DFT-HSE06 run on Zr4Fe2Pt2SbAs3 [C2, no. 5] finished: calculated VBM–CBM gap = 1.5 eV